DFT results

At the r²SCAN+rVV10 level, C10H12F4I2N2O2 [P21/c, no. 14] shows an energy above hull of 398 meV/atom, a cohesive energy of 4.33 eV/atom, a density of 2.38 g/cm³ and a formation energy with spin-orbit coupling of -0.362 eV/atom.

According to DFT (r2SCAN), V7Sn [I4/mmm, no. 139] (remark: metallic, and in good metals electrons carry most of the heat) has a bulk over shear modulus of 2.21, a longitudinal sound speed of 5.85 km/s, a transverse sound speed of 3.11 km/s, a mean sound speed of 3.47 km/s, a Debye temperature of 424 K and a minimum lattice thermal conductivity of 1.1 W/(m K).

At the r²SCAN+U level, Li3BiMnO6 [C2, no. 5] shows a distance to the next valence band of its spin of 0.01 eV.

According to DFT (r2SCAN), Nb4VW5 [P4/mmm, no. 123] has an interband ε2 (0.5 eV) of 44, an interband ε2 (0.75 eV) of 29, an interband ε2 (1 eV) of 25, an interband ε2 (1.25 eV) of 25, an interband ε2 (1.5 eV) of 26 and an interband ε2 (2 eV) of 20.